Simulation summary

## product adduct in the gas-phase ligand-exchange reaction of CuCl with SiH2I2 to give CuI and SiH2ClI, singlet spin state
ωB97X-D3(BJ) results
Si-Cl bond distance (bond that forms during the reaction): 2.02 Å
Si-Cl Mayer bond order (bond formed by the reaction): 1.24

## bare Mo(110), bis(ethylcyclopentadienyl)ruthenium adsorbed on a full inhibitor layer of bis(dimethylamino)dimethylsilane (bound by SiMe2(NMe2)2 → SiC6H17N2* + ½ H2; 2.0 per nm²), less one molecule per cell,, 1.54 nm² cell
rev-vdW-DF2//r2SCAN+rVV10 results
remark: not checked against measurements
ΔE_ads for the molecularly adsorbed state (negative = stable): -1.87 eV

## CH3C on Ru(10-11), supercell area of 0.93 nm²
optB88-vdW//rev-vdW-DF2 results
average formation energy per adsorbed species at 8.6 per square nanometre, relative to CH4 and H2 in the gas phase: 0.90 eV
average formation energy per adsorbed species at 9.7 per square nanometre, relative to CH4 and H2 in the gas phase: 1.10 eV
average formation energy per adsorbed species at 10.8 per square nanometre, relative to CH4 and H2 in the gas phase: 1.29 eV

## vacant O site near the interface of (001)-oriented monoclinic HfO2 on amorphous SiO2, 6.0 Å into the amorphous SiO2 from interface 1, total charge 0, reaction: Si-Si + H2 → Si-H + H-Si
HSE06 + transition-state theory with a kT/h prefactor results
remark: one path at one site in one model; an end point may not be fully relaxed; not checked against measurements
decadic logarithm of the ZPVE-corrected rate constant of the reverse reaction in s⁻¹ at 125 °C: -17.4
decadic logarithm of the ZPVE-corrected rate constant of the reverse reaction in s⁻¹ at 400 °C: -4.8